Simulation summary

Mo$_{0.25}$W$_{0.75}$Se$_2$/PtSTe bilayer by r2SCAN+rVV10 with HSE06 band edges => conduction band offset of Mo$_{0.25}$W$_{0.75}$Se$_2$ with respect to PtSTe 0.192 eV
WTeS/WTeSe bilayer by r2SCAN+rVV10 with HSE06 band edges => conduction band offset of WTeS with respect to WTeSe -0.445 eV
CdPSe3 on PtSe2 by r2SCAN+rVV10 with HSE06 band edges => conduction band offset of CdPSe$_3$ with respect to PtSe$_2$ 0.199 eV
ZrSeS/MoSTe bilayer by r2SCAN+rVV10 with HSE06 band edges (remark: unreliable, as it has next to no gap) => conduction band offset of ZrSeS with respect to MoSTe -1.201 eV
InSe/HfS$_2$ bilayer by r2SCAN+rVV10 with HSE06 band edges => conduction band offset of InSe with respect to HfS$_2$ 0.771 eV
ZrSSe/In2Se3-up bilayer by r2SCAN+rVV10 with HSE06 band edges => conduction band offset of ZrSSe with respect to In$_2$Se$_3$-up 0.435 eV
PtTeS/MoSeS bilayer by r2SCAN+rVV10 with HSE06 band edges => conduction band offset of PtTeS with respect to MoSeS -0.838 eV
WTeSe/GaS bilayer by r2SCAN+rVV10 with HSE06 band edges => conduction band offset of WTeSe with respect to GaS -0.373 eV
HgI2 on Mo0.75W0.25S2 by r2SCAN+rVV10 with HSE06 band edges => conduction band offset of HgI$_2$ with respect to Mo$_{0.75}$W$_{0.25}$S$_2$ 0.200 eV
MoSe$_2$/phosphorene bilayer by r2SCAN+rVV10 with HSE06 band edges => conduction band offset of MoSe$_2$ with respect to phosphorene 0.002 eV
Mo$_{0.25}$W$_{0.75}$S$_2$/HfSSe bilayer by r2SCAN+rVV10 with HSE06 band edges => conduction band offset of Mo$_{0.25}$W$_{0.75}$S$_2$ with respect to HfSSe 0.859 eV
WSeS/GaSe bilayer by r2SCAN+rVV10 with HSE06 band edges => conduction band offset of WSeS with respect to GaSe -0.635 eV
MoSi$_2$N$_4$/BiI$_3$ bilayer by r2SCAN+rVV10 with HSE06 band edges => conduction band offset of MoSi$_2$N$_4$ with respect to BiI$_3$ 1.068 eV
WTeSe/WTe$_2$ bilayer by r2SCAN+rVV10 with HSE06 band edges => conduction band offset of WTeSe with respect to WTe$_2$ -0.274 eV
PtSe$_2$/Mo$_{0.25}$W$_{0.75}$S$_2$ bilayer by r2SCAN+rVV10 with HSE06 band edges => conduction band offset of PtSe$_2$ with respect to Mo$_{0.25}$W$_{0.75}$S$_2$ -0.227 eV
SnSe/SnS bilayer by r2SCAN+rVV10 with HSE06 band edges => conduction band offset of SnSe with respect to SnS -0.202 eV
Mo$_{0.25}$W$_{0.75}$S$_2$/WSeS bilayer by r2SCAN+rVV10 with HSE06 band edges => conduction band offset of Mo$_{0.25}$W$_{0.75}$S$_2$ with respect to WSeS 0.096 eV
GaSe/HfS$_2$ bilayer by r2SCAN+rVV10 with HSE06 band edges => conduction band offset of GaSe with respect to HfS$_2$ 1.509 eV
HfSeS/WSeTe bilayer by r2SCAN+rVV10 with HSE06 band edges (remark: unreliable, as it has next to no gap) => conduction band offset of HfSeS with respect to WSeTe -1.432 eV
ZrNI on ZrNCl by r2SCAN+rVV10 with HSE06 band edges => conduction band offset of ZrNI with respect to ZrNCl 0.346 eV
SiH/ZrS$_3$ bilayer by r2SCAN+rVV10 with HSE06 band edges => conduction band offset of SiH with respect to ZrS$_3$ 1.975 eV
ZrSeS/WTe$_2$ bilayer by r2SCAN+rVV10 with HSE06 band edges (remark: unreliable, as it has next to no gap) => conduction band offset of ZrSeS with respect to WTe$_2$ -1.122 eV
WSSe/TeO$_2$ bilayer by r2SCAN+rVV10 with HSE06 band edges => conduction band offset of WSSe with respect to TeO$_2$ -0.350 eV
MoTe$_2$/antimonene bilayer by r2SCAN+rVV10 with HSE06 band edges => conduction band offset of MoTe$_2$ with respect to antimonene -0.349 eV
GeS on HfS2 by r2SCAN+rVV10 with HSE06 band edges => conduction band offset of GeS with respect to HfS$_2$ 1.599 eV
SnS2 on ZrNCl by r2SCAN+rVV10 with HSE06 band edges => conduction band offset of SnS$_2$ with respect to ZrNCl -0.419 eV
GaGeTe/MoSi$_2$N$_4$ bilayer by r2SCAN+rVV10 with HSE06 band edges => conduction band offset of GaGeTe with respect to MoSi$_2$N$_4$ -0.177 eV
phosphorene/PtSeTe bilayer by r2SCAN+rVV10 with HSE06 band edges => conduction band offset of phosphorene with respect to PtSeTe -0.041 eV
ZrSe2 on GaSe by r2SCAN+rVV10 with HSE06 band edges => conduction band offset of ZrSe$_2$ with respect to GaSe -1.511 eV
MoS$_2$/BiOI bilayer by r2SCAN+rVV10 with HSE06 band edges => conduction band offset of MoS$_2$ with respect to BiOI 0.616 eV
PdSe$_2$/PtS$_2$ bilayer by r2SCAN+rVV10 with HSE06 band edges => conduction band offset of PdSe$_2$ with respect to PtS$_2$ 0.452 eV
Mo0.25W0.75Se2 on PtSe2 by r2SCAN+rVV10 with HSE06 band edges => conduction band offset of Mo$_{0.25}$W$_{0.75}$Se$_2$ with respect to PtSe$_2$ 0.472 eV